Relaxed structures from a DFT study of gaseous W(vtms)(CO)4; name: tetracarbonyl(vinyltrimethylsilane)tungsten

They can include metastable forms and fragments. An ion may have rearranged or come apart. Learned potentials proposed many of the starting structures.

The neutral form of W(vtms)(CO)4 (9 C, 12 H, 4 O, 1 Si and 1 W atoms, singlet), relaxed in ωB97X-D3(BJ):
27
pbc="F F F"
W 0.229 -1.175 -1.151
C -0.241 1.065 -1.688
C -1.022 0.697 -0.581
Si -0.248 0.909 1.091
C 1.472 0.137 0.909
C 0.004 2.712 1.52
C -1.199 0.084 2.469
H -0.682 1.165 -2.684
H 0.677 1.645 -1.538
H -2.09 0.514 -0.728
H 1.847 -0.053 1.927
H 1.614 -0.876 0.446
H 2.178 0.822 0.42
H 0.603 2.822 2.44
H -0.965 3.21 1.687
H 0.522 3.248 0.71
H -0.805 0.424 3.441
H -1.138 -1.013 2.447
H -2.264 0.363 2.428
C -0.801 -1.77 -2.705
O -1.423 -2.092 -3.623
C -1.235 -2.074 -0.035
O -2.079 -2.644 0.489
C 1.727 -0.687 -2.474
O 2.527 -0.462 -3.259
C 1.141 -2.971 -1.013
O 1.649 -3.999 -0.946

The cation of W(vtms)(CO)4 (9 C, 12 H, 4 O, 1 Si and 1 W atoms, charge +1, doublet), relaxed in ωB97X-D3(BJ):
27
pbc="F F F"
W 0.109 1.522 -0.387
C 1.665 0.522 1.136
C 0.374 0.068 1.379
Si -0.28 -1.34 0.327
C 0.882 -2.786 0.349
C -0.241 -0.733 -1.509
C -2.01 -1.811 0.794
H 2.351 -0.067 0.519
H 2.151 1.252 1.793
H -0.157 0.412 2.273
H 0.553 -3.557 -0.366
H 1.912 -2.5 0.091
H 0.896 -3.241 1.352
H -0.576 0.246 -1.945
H 0.691 -1.021 -2.012
H -1.045 -1.366 -1.922
H -2.314 -2.702 0.222
H -2.759 -1.028 0.614
H -2.05 -2.079 1.862
C -1.79 1.55 0.445
O -2.825 1.633 0.904
C 0.617 3.228 0.592
O 0.916 4.175 1.144
C -0.744 2.788 -1.829
O -1.2 3.52 -2.561
C 1.937 1.62 -1.367
O 2.938 1.696 -1.895

The anion of W(vtms)(CO)4 (9 C, 12 H, 4 O, 1 Si and 1 W atoms, charge -1, doublet), relaxed in ωB97X-D3(BJ):
27
pbc="F F F"
W -0.679 -1.111 -1.542
C -0.618 1.197 -1.395
C -0.879 0.626 -0.096
Si 0.351 0.612 1.274
C -0.294 1.71 2.677
C 0.626 -1.083 2.044
C 2.008 1.335 0.756
H -1.425 1.717 -1.923
H 0.377 1.597 -1.62
H -1.918 0.711 0.252
H 0.409 1.743 3.527
H -0.453 2.741 2.321
H -1.261 1.332 3.053
H 1.23 -1.007 2.965
H 1.136 -1.762 1.344
H -0.341 -1.543 2.303
H 2.697 1.336 1.618
H 1.882 2.378 0.422
H 2.487 0.771 -0.056
C -0.652 -0.607 -3.433
O -0.638 -0.283 -4.551
C -2.715 -1.201 -1.52
O -3.87 -1.291 -1.524
C 1.347 -1.217 -1.475
O 2.499 -1.367 -1.501
C -0.661 -3.093 -1.857
O -0.643 -4.241 -2.061

The neutral form of W(vtms)(CO)3 (8 C, 12 H, 3 O, 1 Si and 1 W atoms, singlet), relaxed in ωB97X-D3(BJ):
25
pbc="F F F"
W -0.068 1.213 -0.588
C 0.338 1.249 1.74
C -0.567 0.221 1.44
Si -0.071 -1.248 0.454
C 1.633 -0.784 -0.216
C -0.058 -2.962 1.179
C -1.262 -1.136 -1.01
H -0.004 2.145 2.267
H 1.411 1.053 1.834
H -1.622 0.386 1.688
H 1.81 0.207 -0.721
H 2.369 -0.799 0.602
H 1.932 -1.521 -0.976
H 0.22 -3.711 0.421
H -1.054 -3.223 1.571
H 0.661 -3.027 2.01
H -0.968 -1.782 -1.849
H -1.477 -0.13 -1.473
H -2.257 -1.44 -0.649
C -1.611 2.401 -0.55
O -2.531 3.102 -0.491
C 0.139 1.524 -2.568
O 0.261 1.73 -3.694
C 1.06 2.796 -0.298
O 1.714 3.733 -0.127

The cation of W(vtms)(CO)3 (8 C, 12 H, 3 O, 1 Si and 1 W atoms, charge +1, doublet), relaxed in ωB97X-D3(BJ):
25
pbc="F F F"
W -0.053 1.158 -0.644
C 0.222 1.337 1.733
C -0.642 0.305 1.383
Si -0.094 -1.241 0.51
C 1.597 -0.746 -0.228
C 0.026 -2.868 1.366
C -1.292 -1.18 -0.944
H -0.16 2.259 2.184
H 1.293 1.163 1.882
H -1.717 0.458 1.542
H 1.845 0.201 -0.782
H 2.348 -0.751 0.576
H 1.847 -1.539 -0.95
H 0.342 -3.657 0.666
H -0.951 -3.15 1.787
H 0.753 -2.822 2.191
H -1.005 -1.847 -1.769
H -1.531 -0.19 -1.43
H -2.284 -1.476 -0.566
C -1.57 2.489 -0.733
O -2.416 3.25 -0.754
C 0.149 1.265 -2.734
O 0.246 1.33 -3.859
C 1.17 2.688 -0.317
O 1.877 3.562 -0.112

The anion of W(vtms)(CO)3 (8 C, 12 H, 3 O, 1 Si and 1 W atoms, charge -1, doublet), relaxed in ωB97X-D3(BJ):
25
pbc="F F F"
W 0.015 1.607 -0.519
C 0.202 1.127 1.698
C -0.819 0.287 1.081
Si -0.243 -1.22 0.249
C 1.439 -0.753 -0.509
C 0.133 -2.715 1.351
C -1.419 -1.839 -1.082
H -0.12 1.908 2.396
H 1.165 0.681 1.986
H -1.873 0.454 1.33
H 1.642 0.262 -0.94
H 2.221 -0.886 0.255
H 1.651 -1.44 -1.344
H 0.631 -3.522 0.787
H -0.797 -3.122 1.782
H 0.791 -2.42 2.185
H -1.041 -2.763 -1.552
H -1.559 -1.077 -1.865
H -2.407 -2.061 -0.644
C -1.302 3.01 -0.422
O -2.107 3.861 -0.341
C 0.121 1.874 -2.496
O 0.2 2.043 -3.655
C 1.355 2.942 -0.029
O 2.123 3.758 0.297
